[DFT (r2SCAN)] Ge2 Hg3 Ni8 Zn3 (space group Amm2): mean distance from Hg to its 12 nearest neighbours = 2.751 Å
[DFT (r2SCAN)] Yb3AgHg2Ge3 (space group Amm2): mean distance from Hg to its 12 nearest neighbours = 3.141 Å